According to LAK on r2SCAN geometries, a Zn atom (bonded to 4 O at 1.92 to 2.07 Å) in amorphous InGaZnO4 of low density (5.24 g/cm³) (defect-free, quenched sample 5) (remark: such values missed their lab check; a learned potential made the glass) has a quadrupole coupling C_Q of ⁶⁷Zn of -15.9 MHz.